DFT results

compound  space group  functional  result
(111) V3Ni10Si surface  C2/m  r²SCAN  vacuum work function 4.9 eV
NaNi3O6  C2/m  a learned potential, on slabs that it relaxed and DFT didn't  area-weighted surface energy of the Wulff shape (MLIP-relaxed slabs, no DFT relaxation) 0.85 J m⁻²; area fraction of the dominant facet family in the Wulff shape (MLIP-relaxed slabs, no DFT relaxation) 38 %; Wulff shape flatness (MLIP-relaxed slabs, no DFT relaxation) 1.91; elongation of the Wulff polyhedron based on surface slabs relaxed by a machine-learned force field instead of DFT 1.02; Wulff shape sphericity (MLIP-relaxed slabs, no DFT relaxation) 0.83
BeAl15Hf7O36(AsO4)  P1  r2SCAN0  heat of formation -3.3 eV atom⁻¹
Cu2Cd5InS8  P2  r²SCAN  density ρ 4.74 g/cm³; energy relative to competing phases 37 meV atom⁻¹; crystal binding energy relative to isolated atoms 3.12 eV atom⁻¹; electronic density of states at the Fermi level N(EF) 0.35 per eV per atom
Ta3Nb2O11ClF  Pmmn  r2SCAN+D4  density ρ 6.14 g/cm³; energy relative to competing phases 69 meV atom⁻¹; electronic density of states at the Fermi level N(EF) 0.20 per eV per atom
Ba2AgBr3  P2_1/m  r2SCAN+rVV10  magnetization M 0.0 μB/atom
Pb7Al16CrSe16S16  P2  HSEsol  heat of formation -1.0 eV atom⁻¹
AuTi2(PO4)3  R-3c  HSE  magnetization M 0.0 μB/atom
CrSe2  C2/m  r²SCAN  density ρ 5.30 g/cm³; energy relative to competing phases 72 meV atom⁻¹; crystal binding energy relative to isolated atoms 3.47 eV atom⁻¹; electronic density of states at the Fermi level N(EF) 0.42 per eV per atom
stannite Cu2CdSiTe4  I-42m  r²SCAN  shear modulus 24 GPa; Young's modulus E 62 GPa
Cs2HgSnSe4  P-1  r2SCAN+rVV10  density ρ 5.17 g/cm³; crystal binding energy relative to isolated atoms 2.95 eV atom⁻¹
Cs4HfTiAs4  I222  r2SCAN+rVV10  density ρ 4.65 g/cm³; energy relative to competing phases -3 meV atom⁻¹; crystal binding energy relative to isolated atoms 3.54 eV atom⁻¹